DFT results

formula, system, functional, remark, result
a-InGaZnO4 obtained at a quenching rate of 270 K ps⁻¹, "In atom (bonded to 6 O; 2.84 Å from the defect) at interstitial H (charge +1; as a hydroxyl; nearest metals Zn at 2.5 Å, In at 2.8 Å, In at 2.8 Å, Ga at 3.0 Å and In at 3.1 Å)", DFT (r2SCAN), "not checked against measurements; a learned potential made the glass; without the cell's charged background, about 0.2 eV higher per unit of positive charge; with the core hole its sign may differ", initial-state indium 1s core-electron binding energy minus its mean value in the film without defects -0.24 eV; initial-state In 1s core-level shift (CLS) from the same atom's binding energy in the pristine structure 0.42 eV
fluorinated Y2O3(111) surface of the bixbyite phase at a F coverage of 3.1 nm⁻², "reaction Y* + 3 F* + 2 Sn(acac)2(g) → Y vacancy + YF(acac)2(g) + 2 SnF(acac)(g) at a top Y atom (originally bonded to 3 O and 3 F), A = 1.94 nm² per surface cell", r2SCAN+rVV10, this method missed its lab check on which materials etch, ΔE_rxn per atom removed (overall reaction) 7.07 eV